Computed values

A sheet of Na2PdCl6 in R-3 (3 layers) was studied in PBEsol, where its valence band maximum below the vacuum level equals 7.71 eV. the (100) MgPbSe<sub>2</sub> surface in C2/m (10.1-Å-thick slab) was studied in MS1, where its valence band maximum below the vacuum level equals 3.95 eV. Within HSE06, the (100) In<sub>2</sub>AlNAs<sub>2</sub> surface in I-4m2 (7.9-Å-thick slab) is found to have a valence band maximum below the vacuum level of 5.01 eV. The (100) surface of SrAu2SiSe4 in I222 (6.6 Å film) was studied in PBEsol, where its valence band maximum below the vacuum level equals 5.56 eV. The (100) surface of MgTl2SiSe4 in I-42m (7.9 Å film) was studied in AM05, where its valence band maximum below the vacuum level equals 5.73 eV. Within LDA, the (001) surface of Ba2Se3 in P-1 (13.0 Å film) is found to have a valence band maximum below the vacuum level of 4.42 eV. Within r2SCAN, the (010) ordered Mg<sub>0.25</sub>Cd<sub>0.75</sub>S<sub>0.25</sub>Se<sub>0.75</sub> surface in Cm (8.5-Å-thick slab) is found to have a valence band maximum below the vacuum level of 6.27 eV. Within LDA, the (11-20) RuTlF<sub>6</sub> surface in R-3m (11.5-Å-thick slab) is found to have a valence band maximum below the vacuum level of 7.67 eV. Within r2SCAN, the (100) surface of Cd3Zn2Se2Te3 in Imm2 (4.3 Å film) is found to have a valence band maximum below the vacuum level of 5.48 eV. The (100) surface of Li3UO4 in I4/mmm (4.4 Å film) was studied in HSE06, where its valence band maximum below the vacuum level equals 4.38 eV. A 2D sheet of BSe in R-3m (1 ML) was studied in rev-vdW-DF2, where its valence band maximum below the vacuum level equals 5.96 eV. A sheet of NdBr3 in Cmcm (1 layer) was studied in HSE03, where its valence band maximum below the vacuum level equals 7.47 eV. Within LDA, a 2D sheet of ZrSnSe<sub>4</sub> is found to have a valence band maximum below the vacuum level of 6.21 eV. The (10-10) surface of MgO in P63mc (11.3 Å film) was studied in PBEsol, where its valence band maximum below the vacuum level equals 5.08 eV. Experimentally, MgO (Fm-3m) has an ionisation energy of 9.1 eV (UPS). Within PBEsol, the (110) Ra<sub>2</sub>CaSeO<sub>6</sub> surface in Fm-3m (5.9-Å-thick slab) is found to have a valence band maximum below the vacuum level of 4.69 eV. Within PBEsol, a neutral Se vacancy (next to 1 Sn and 2 Ti) in a sheet of ZrTi2SnSe8 (24-atom cell) (remark: doubtful) is found to have a valence band maximum below the vacuum level of 5.59 eV.